Computed values

## Na$_2$SrO$_2$ [No. 164], (11$\bar{2}$0)-oriented surface, 11.2 Å film
TM results
computed band gap: 1.76 eV

## ZnGa2SSe3 [P1], neutral Ga interstitial, 35-atom cell, from the pure elements
GGA-PBEsol results
defect formation energy: 2.38 eV

## Ca$_6$Zn$_5$Sn [No. 71]
r²SCAN results
bulk modulus: 38 GPa

## MgY$_2$GeO$_6$ [No. 148]
r2SCAN+rVV10 results
energy of formation: -3.17 eV per atom

## fergusonite LuNbO4 [C2/c], (110) surface, 9.3 Å film
HSE results
electron affinity: 1.35 eV

## HfCoSi [No. 139], (100)-oriented surface, 7.4 Å film
r²SCAN results
density of states within about 0.2 eV of the Fermi level: 0.593 states/eV per atom

## Mg$_2$HgZn$_2$Te$_5$ [No. 44]
PET-MAD-S 1.6 (machine-learned potential) results
bulk modulus: 40 GPa

## Rb$_4$AlIn$_2$GaAs$_4$O$_2$ [No. 1]
GGA-PBEsol results
energy of mixing from Rb2InGaAs2O and Rb2AlInAs2O in the Cm structure: 0.733 meV/atom